Calculated properties

formula  case  method  remark  result
bare m-HfO2(001) surface  ordered monolayer of the carboxylic acid C12H24O2 (R-COOH → RCOO* + H*, R = undecyl, H* on a surface anion), 3.79 molecules/nm², 1 per cell  rev-vdW-DF2  this kind of calculation missed its lab check; such changes were mostly too negative; includes a rearrangement of the surface  WF shift vs. uncoated substrate (flat-band vacuum-level step) -1.75 eV
bare Cu(100)  ordered monolayer of the phosphonic acid C10H6F17O3P (R-PO(OH)2 → RPO3* + H2, R = 1H,1H,2H,2H-perfluorodecyl), 2.25 molecules per nm², 1 per cell  rev-vdW-DF2  this kind of calculation missed its lab check; such changes were mostly too negative  WF shift vs. uncoated substrate 1.41 eV
bare monoclinic WO3(001)  ordered monolayer of the sulfonic acid C6H6O3S (R-SO3H → RSO3* + H*, R = phenyl, H* on a surface anion), 3.69 molecules per nm², 2 per cell  optB88-vdW on rev-vdW-DF2 geometries  this kind of calculation missed its lab check; such changes were mostly too negative; protons moved, so the layer isn't quite the equation's product  WF shift vs. uncoated substrate (flat-band vacuum-level step) -2.61 eV
bare Ta(110)  ordered monolayer of the thiol C12H26S (R-SH → RS* + ½ H2, R = dodecyl), 4.35 molecules per nm², 1 per cell  r²SCAN+rVV10 on rev-vdW-DF2 geometries  this kind of calculation missed its lab check; such changes were mostly too negative  WF shift vs. uncoated substrate -2.59 eV
clean α-Al2O3(0001) surface  ordered monolayer of the thiol C6HF5S (R-SH → RS* + H*, R = pentafluorophenyl, H* on a surface anion), 3.41 molecules/nm², 2 per cell  rev-vdW-DF2  this kind of calculation missed its lab check; such changes were mostly too negative  WF shift vs. uncoated substrate (flat-band vacuum-level step) 1.58 eV
bare Mo(110)  ordered monolayer of the phosphonic acid C4H11O3P (R-PO(OH)2 → RPO3H* + ½ H2, R = butyl), 3.58 molecules per nm², 1 per cell  BEEF-vdW on rev-vdW-DF2 geometries  this kind of calculation missed its lab check; such changes were mostly too negative  WF shift vs. uncoated substrate -1.69 eV
clean tungsten (110) surface  ordered monolayer of the alkyne C6H10 (R-C≡CH → RCC* + ½ H2, R = butyl), 4.72 molecules/nm², 1 per cell  rev-vdW-DF2  this kind of calculation missed its lab check; such changes were mostly too negative  WF shift vs. uncoated substrate -1.14 eV
hydroxylated α-quartz SiO2(0001) (9.7 geminal silanols/nm²)  ordered monolayer of the aminosilane C15H35NOSi (O-H* + R-SiMe2(NMe2) → O-SiMe2R* + HNMe2, R = 11-hydroxyundecyl), 3.25 molecules/nm², 2 per cell  optB88-vdW on rev-vdW-DF2 geometries  this kind of calculation missed its lab check; such changes were mostly too negative  WF shift vs. uncoated substrate (flat-band vacuum-level step) -0.93 eV
clean ruthenium (0001) surface  ordered monolayer of the thiol C12H10S (R-SH → RS* + ½ H2, R = biphenyl-4-yl), 3.17 molecules/nm², 1 per cell  rev-vdW-DF2  this kind of calculation missed its lab check; such changes were mostly too negative  WF shift vs. uncoated substrate -1.48 eV
clean TiO2 anatase (101)  ordered monolayer of the alcohol C12H26O (R-OH → RO* + H*, R = dodecyl, H* on a surface anion), 2.58 molecules/nm², 1 per cell  optB88-vdW on rev-vdW-DF2 geometries  this kind of calculation missed its lab check; such changes were mostly too negative; protons moved, so the layer isn't quite the equation's product  WF shift vs. uncoated substrate (flat-band vacuum-level step) -1.37 eV
clean gold (111) surface  ordered monolayer of the thiol C4H10S (R-SH → RS* + ½ H2, R = butyl), 5.49 molecules/nm², 2 per cell  BEEF-vdW on rev-vdW-DF2 geometries  this kind of calculation missed its lab check; without the metal adatoms that real thiolates bind; such changes were mostly too negative; without the herringbone reconstruction  WF shift vs. uncoated substrate -0.89 eV
clean cobalt (0001) surface  ordered monolayer of the phosphonic acid C6H7O3P (R-PO(OH)2 → RPO3* + H2, R = phenyl), 4.76 molecules/nm², 2 per cell  BEEF-vdW on rev-vdW-DF2 geometries  this kind of calculation missed its lab check; such changes were mostly too negative  WF shift vs. uncoated substrate -1.70 eV
clean rhodium (111) surface  ordered monolayer of the phosphonic acid C12H27O3P (R-PO(OH)2 → RPO3H* + ½ H2, R = dodecyl), 4.02 molecules/nm², 1 per cell  optB88-vdW on rev-vdW-DF2 geometries  this kind of calculation missed its lab check; such changes were mostly too negative; noisy by about 0.05 eV  WF shift vs. uncoated substrate -1.84 eV
pristine (100) face of TiN  ordered monolayer of the thiol C12H26S (R-SH → RS* + ½ H2, R = dodecyl), 3.2 molecules/nm², 2 per cell  optB88-vdW on rev-vdW-DF2 geometries  this kind of calculation missed its lab check; such changes were mostly too negative; noisy by about 0.05 eV  WF shift vs. uncoated substrate 0.88 eV
pristine (111) face of Cu2O  ordered monolayer of the alcohol C4H10O (R-OH → RO* + H*, R = butyl, H* on a surface anion), 4.84 molecules/nm², 3 per cell  optB88-vdW on rev-vdW-DF2 geometries  this kind of calculation missed its lab check; such changes were mostly too negative; a non-stoichiometric surface may be more stable; not every molecule is bonded to the surface; protons moved, so the layer isn't quite the equation's product; includes a rearrangement of the surface  WF shift vs. uncoated substrate (flat-band vacuum-level step) -1.69 eV
Si(100)-(2×1), with one H on each dimer atom  ordered monolayer of the alkene C12H7F17 (Si-H* + R-CH=CH2 → Si-CH2CH2R*, R = 1H,1H,2H,2H-perfluorodecyl), 3.38 molecules per nm², 2 per cell  BEEF-vdW on rev-vdW-DF2 geometries  this kind of calculation missed its lab check; such changes were mostly too negative  WF shift vs. uncoated substrate (flat-band vacuum-level step) 0.67 eV